When FE PbZr0.5Ti0.5O3 (tetragonal, P4mm, (001) orientation) between the Rh-terminated faces of two RhAl(001) electrodes shorted together (16 cation planes thick, ending in (Zr,Ti)O2 below and PbO above, ordered alloy, CsCl-type RhAl strained to fit the film, abrupt single-domain model, polarized toward the top interface, planes counted from the interface that the polarization points away from) is calculated with r2SCAN+rVV10 (remark: not checked against measurements; the electrode is strained by up to 5.2%), the density of states at the Fermi level in cation plane 1 is 0.031 per eV per cation, the density of states at the Fermi level in cation plane 2 is 0.0048 per eV per cation, the density of states at the Fermi level in cation plane 3 is 0.0014 per eV per cation, the density of states at the Fermi level in cation plane 4 is 0.00012 per eV per cation, the density of states at the Fermi level in cation plane 5 is 3.5e-05 per eV per cation and the density of states at the Fermi level in cation plane 6 is 3.6e-06 per eV per cation.